At the DFT-r2SCAN level, ScNiAl2 (Cmcm) shows a cell volume per atom of 15.8 Å3/atom.